Calculated properties

[r2SCAN+rVV10] CaMgSi2O6 in non-crystalline form, reaction Ca-O + H2 → Ca-H + H-O of one molecule with one Ca-O bond, at one 2.33 Å bond picked as typical, with the attacked Ca bonded to 8 O, and the leaving O to 1 Si, 1 Mg and 2 Ca at angles of 84°, 91° and 140° to the bond, with the molecule beside it, before it reacts (remark: a learned potential made the glass): net atomic charge on the attacked Ca (Bader) = 1.64 e, Bader charge q(O) of the leaving atom = -1.60 e, Bader charge of the molecule's attacking hydrogen = 0.09 e, Bader charge on the transferred H atom = -0.13 e
[DFT-r2SCAN] hexagonal Al1 N1 Ti2 [P6_3/mmc], chromium diffusing interstitially (remark: not checked against measurements): activation energy for migration within the (001) plane = 0.29 eV, upper limit on the migration energy for diffusion in all three dimensions = 5.64 eV, highest saddle-point energy along the Cr diffusion path relative to bulk Cr = 3.40 eV
[r2SCAN ΔSCF on r2SCAN+rVV10 geometries] clean m-ZrO2(-111), surface O atom (bonded to 2 Zr, and to B of the adsorbate; level with the adsorbate-free surface's top heavy atom) beside intact adsorbed BF3, surface coverage 0.75 nm⁻² (remark: its lab check passed, but had no case like this): EB(O 1s) (adsorbate-free surface E_vac = 0, calibrated to one experimental line) = 535.85 eV, binding energy offset of the oxygen 1s photoemission peak from the substrate's own peak = 0.70 eV, O 1s XPS shift due to initial-state effects, measured from the substrate's own peak = -0.31 eV, final-state component of the O 1s CLS (referenced to the substrate line) = 1.01 eV
[RPBE] supported Nb_6 cluster on bare TiC(100), putative global minimum, unreacted with the surface (remark: the same calculation in r2SCAN+rVV10 missed its lab check): Eb = [n E_adatom/slab − E_cluster/slab − (n − 1) E_slab]/n = 1.05 eV, binding energy of one atom to the rest of the adsorbed cluster, relative to an isolated adatom (positive if bound) = 1.64 eV, energy per atom above the bulk-metal reference = 1.06 eV, mean adsorption energy per atom relative to free atoms (positive = exothermic) = 5.32 eV, fragmentation energy into adsorbed clusters of 4 and 2 atoms = 1.58 eV